Calculated properties

Ba3TeO6 [R-3] by r2SCAN+rVV10 → cell volume per atom 19 Å³ per atom
LaZr5N8 [P21/m] by r²SCAN (remark: the magnetic order is undecided) → maximum local moment m_max 0.26 μ_B, μ_0M 0.05 T, abs(P(E_F)) 41 %, energy by which FM order is favored over the best competing order 0.0 meV per magnetic atom
Bi16MoSb15Te48 [Cm] by r2SCAN+rVV10 → theoretical density 6.99 g/cm3, formation energy ΔE_cp relative to the most competing phases 12 meV/atom, E_coh per atom 2.81 eV per atom
Ba2RuO3 [Immm] by HSE → computed band gap 1.6 eV
TaWS [P4/nmm] by r²SCAN → bulk modulus B_0 75 GPa
Na2Ni3O7 [P-1] by r2SCAN+U → bulk modulus B_0 94 GPa
Cs2HgSnS4 [C2/c] by r2SCAN+rVV10 → degree of elongation of the equilibrium particle shape 1.02, flatness of the crystal's equilibrium form 1.27, Wulff area ratio A_{hkl}/A_total for the dominant form 21 %, area-averaged γ of the equilibrium crystal shape (ECS) 0.30 J/m², E_form (5 nm NP) -0.865 eV per atom, sphericity of the Wulff shape 0.92
TiW2In [P4/nmm] by r²SCAN → ΔE_f 0.0 eV per atom
ZrBi2 [I4/mcm], (110) surface by r²SCAN → E_surf 0.8 J/m²
SiS2 [P-31c] by r2SCAN+D4 → theoretical density 2.67 g/cm3, formation energy ΔE_cp relative to the most competing phases 112 meV/atom; vs measured: SiS2 (Ibam): density = 2020 kg/m³ (298 K)
YIrO4 [P2_1/c] by r²SCAN → theoretical density 7.88 g/cm3, formation energy ΔE_cp relative to the most competing phases 11 meV/atom, E_coh per atom 5.87 eV per atom
Na2CdSe2 [Ibam], (101) surface by r2SCAN+rVV10 → E_surf 0.4 J/m²
Cd4Ti8N7 [P-3m1] by GGA-PBEsol → shear modulus 102 GPa, Young's modulus 255 GPa
SiBCP [Pmn2_1] by r2SCAN+rVV10 → net magnetization 0.0 μ_B/atom
Hf2Zr2Tl3B3 [P3m1] by r²SCAN → ΔE_f -0.5 eV per atom
GdCuGe24Si32P5H [P1] by r²SCAN → bulk modulus B_0 81 GPa
ReAu3AlSi [P2_1/m] by r²SCAN → bulk modulus B_0 171 GPa
LiNbO3-type MgTiO3 [R3c], (11-20) surface by GGA-PBEsol → E_surf 1.4 J/m²
ZrCoNiAl [F-43m] by r²SCAN → theoretical density 6.89 g/cm3, formation energy ΔE_cp relative to the most competing phases 1 meV/atom, E_coh per atom 5.24 eV per atom, density of states at the Fermi level 0.18 per eV per atom
CsBa2Au5 [Cmcm] by r²SCAN → computed band gap 0.0 eV
SrY6TcSi8O28 [P1] by r²SCAN (remark: the magnetic order is undecided) → maximum local moment m_max 1.74 μ_B, μ_0M 0.06 T, energy by which FM order is favored over the best competing order -0.3 meV per magnetic atom
V16N17 [P-6m2] by r²SCAN → cell volume per atom 8 Å³ per atom
Tb2ScNi2 [R-3] by r²SCAN → theoretical density 7.65 g/cm3, formation energy ΔE_cp relative to the most competing phases 20 meV/atom, density of states at the Fermi level 0.87 per eV per atom
Hf9AlSi4 [I4/mcm] by r²SCAN → bulk modulus B_0 141 GPa
Zr4C3 [C2/m] by r²SCAN → bulk modulus B_0 181 GPa
Zn18InZr20N40 [P1] by r²SCAN → theoretical density 6.17 g/cm3, formation energy ΔE_cp relative to the most competing phases 41 meV/atom, E_coh per atom 5.32 eV per atom, density of states at the Fermi level 0.14 per eV per atom
Li2MgSn6B16N16Se14 [P3] by r2SCAN+rVV10 → ΔE_f -1.1 eV per atom
Rb3CrSe4(021) surface [Pnma] by r2SCAN+rVV10 → WF 3.8 eV
Li2CaMgAl2N4 [P2_1] by r²SCAN → ΔE_f -1.1 eV per atom
ZnGeF6 [R-3] by r2SCAN+rVV10 → bulk modulus B_0 45 GPa
AgMg2GaS4 [I-42m] by r2SCANh → computed band gap 3.3 eV
Rh9As8 [Fm-3m] by r2SCAN+rVV10 → net magnetization 0.0 μ_B/atom